[PET-OMAD-S (machine-learned potential)] Sn2Ge3SiN8 (Cm), -2.4% strain applied along the [001] axis: energy relative to the unstrained structure = 7.578 meV atom⁻¹, σ (uniaxial, tension positive) = -9.453 GPa
[PET-OMat-S (machine-learned potential)] AlZnScO4 (R3m), under biaxial strain of +0.75% in the (0001) plane: energy relative to the unstrained structure = 1.094 meV atom⁻¹, direction-averaged in-plane stress σ_ip (positive for tension) = 2.085 GPa
[DFT-PBEsol] InAlO3 (R32), +2.25% uniaxial strain along [1-100], other dimensions held: energy relative to the unstrained structure = 5.350 meV atom⁻¹, σ (uniaxial, tension positive) = 7.470 GPa
[DFT-PBEsol] PbMgO2 (P4/nmm), -1.6% strain applied along the [001] axis: energy relative to the unstrained structure = 0.625 meV atom⁻¹, σ (uniaxial, tension positive) = -0.401 GPa
[MACE-MPA-0 (machine-learned potential)] cuprite cuprous oxide, +2% strain along [110], no Poisson relaxation: energy relative to the unstrained structure = 2.002 meV atom⁻¹, σ (uniaxial, tension positive) = 2.389 GPa
[rigid-ion Morse (force field)] Ba2TiSnO6 (Fm-3m), +2.25% biaxial strain in the (110) plane, other dimensions held: energy relative to the unstrained structure = 15.22 meV atom⁻¹, direction-averaged in-plane stress σ_ip (positive for tension) = 7.652 GPa
[DFT-PBEsol] Ba3Zr2O7 (I4/mmm), +1.5% shear strain between [110] and [001]: energy relative to the unstrained structure = 0.612 meV atom⁻¹, shear stress = 0.815 GPa
[WC] ScInN2 (R-3m), +1.5% biaxial strain in the (0001) plane, other dimensions held: energy relative to the unstrained structure = 7.904 meV atom⁻¹, direction-averaged in-plane stress σ_ip (positive for tension) = 7.015 GPa
[MACE-MPA-0 (machine-learned potential)] GeSi3 (P3m1), +0.8% strain applied along the [0001] axis: energy relative to the unstrained structure = 0.752 meV atom⁻¹, σ (uniaxial, tension positive) = 1.417 GPa
[DFT-PBEsol] Na2PO8Cl (P3), +3% strain along [0001], no Poisson relaxation: energy relative to the unstrained structure = 1.138 meV atom⁻¹, σ (uniaxial, tension positive) = 0.575 GPa
[PET-OMAD-S (machine-learned potential)] zinc-blende germanium carbide, +1.2% strain applied along the [111] axis: energy relative to the unstrained structure = 2.146 meV atom⁻¹, σ (uniaxial, tension positive) = 4.749 GPa
[PET-OMat-S (machine-learned potential)] Ni4Fe3 (C2/m), under biaxial strain of -3% in the (100) plane: energy relative to the unstrained structure = 11.20 meV atom⁻¹, direction-averaged in-plane stress σ_ip (positive for tension) = -2.895 GPa
[SevenNet-0 (machine-learned potential)] thallium carbonate (Tl2CO3) (C2/m), under biaxial strain of +4.5% in the (010) plane (remark: doubtful: it relaxed to a cell whose proportions differ from the given one's by over 8%): energy relative to the unstrained structure = 5.819 meV atom⁻¹, direction-averaged in-plane stress σ_ip (positive for tension) = 0.980 GPa
[MACE-MPA-0 (machine-learned potential)] TiZrSi4 (Amm2), (100) plane strained biaxially by -3.6%, remaining dimensions unchanged: energy relative to the unstrained structure = 43.19 meV atom⁻¹, direction-averaged in-plane stress σ_ip (positive for tension) = -13.66 GPa
[PET-OMat-S (machine-learned potential)] GePbCSn (P3m1), under biaxial strain of +1.5% in the (0001) plane: energy relative to the unstrained structure = 3.897 meV atom⁻¹, direction-averaged in-plane stress σ_ip (positive for tension) = 1.637 GPa
[PET-OMat-S (machine-learned potential)] FeMnAs (P4/nmm), (001) plane strained biaxially by +1.5%, remaining dimensions unchanged: energy relative to the unstrained structure = 3.830 meV atom⁻¹, direction-averaged in-plane stress σ_ip (positive for tension) = 2.992 GPa
[DFT-PBEsol] CoNi7SiGe7 (Cm), +2.25% biaxial strain in the (100) plane: energy relative to the unstrained structure = 6.878 meV atom⁻¹, direction-averaged in-plane stress σ_ip (positive for tension) = 3.908 GPa
[GFN1-xTB (tight binding)] GeSi2N4 (Imma), under biaxial strain of -1.6% in the (001) plane: energy relative to the unstrained structure = 6.858 meV atom⁻¹, direction-averaged in-plane stress σ_ip (positive for tension) = -7.485 GPa
[EAM (force field)] Fe2Co3PtNi2 (Pmmm), -3% biaxial strain in the (001) plane, other dimensions held: energy relative to the unstrained structure = 25.64 meV atom⁻¹, direction-averaged in-plane stress σ_ip (positive for tension) = -12.93 GPa
[GFN1-xTB (tight binding)] Sn7C (P-43m), under biaxial strain of -1.5% in the (001) plane: energy relative to the unstrained structure = -0.619 meV atom⁻¹, direction-averaged in-plane stress σ_ip (positive for tension) = 0.142 GPa
[MEAM (force field)] Ni3Fe2Mn (Pmmm), (100) plane strained biaxially by -3.6%, remaining dimensions unchanged: energy relative to the unstrained structure = 43.08 meV atom⁻¹, direction-averaged in-plane stress σ_ip (positive for tension) = -18.19 GPa
[MEAM (force field)] PdCo6 (P-3m1), under biaxial strain of +1.5% in the (0001) plane: energy relative to the unstrained structure = 5.786 meV atom⁻¹, direction-averaged in-plane stress σ_ip (positive for tension) = 5.088 GPa
[MACE-MPA-0 (machine-learned potential)] Ag5CuSn2 (Pmm2), -1.5% uniaxial strain along [100]: energy relative to the unstrained structure = 0.736 meV atom⁻¹, σ (uniaxial, tension positive) = -0.849 GPa
[Stillinger-Weber (force field)] 4H-ZnS (P63mc), +1.6% biaxial strain in the (0001) plane, other dimensions held: energy relative to the unstrained structure = 4.894 meV atom⁻¹, direction-averaged in-plane stress σ_ip (positive for tension) = 2.392 GPa